DFT results

aluminium nitride, vacancy–zirconium defect pair (V<sub>Al</sub>–Zr<sub>Al</sub>), charge +1, spin 3/2, about Cs symmetry, nucleus: Al with 4 N at 1.88 to 1.89 Å, 1.89 Å from the atom with the most spin, mean of 2 alike by DD-PBE0 on HSE06 geometries (remark: the ground state is unsure; the isotropic part lacks core polarization) → a<sub>iso</sub>(²⁷Al) -8.42 MHz, b(²⁷Al) = (A<sub>∥</sub> − A<sub>iso</sub>)/2 0.47 MHz
alpha-aluminum(III) oxide, nitrogen–hafnium defect pair (N<sub>O</sub>–Hf<sub>Al</sub>), charge -1, spin 1/2, about C1 symmetry, nucleus: Al with 6 O at 1.85 to 2.00 Å, 3.46 Å from the atom with the most spin by DD-PBE0 on HSE06 geometries (remark: the isotropic part lacks core polarization) → a<sub>iso</sub>(²⁷Al) 22.8 MHz, b(²⁷Al) = (A<sub>∥</sub> − A<sub>iso</sub>)/2 1.31 MHz